| Crystal | Symmetry | experimental value | Method | Theoretical VBM–CBM gap [eV] |
|---|---|---|---|---|
| triclinic In2Ga4AsN3Sb2 | P1, No. 1 | - | DFT-HSE06 | 0.0 |
| orthorhombic SrPb2F6 | Immm, No. 71 | - | DFT-HSE06 | 5.9 |
| rocksalt common salt | Fm-3m, No. 225 | band gap 8.9 eV | DFT-HSE06 | 6.6 |
| orthorhombic YAgZrS4 | Imma, No. 74 | - | GW (G₀W₀@r2SCAN) | 1.5 |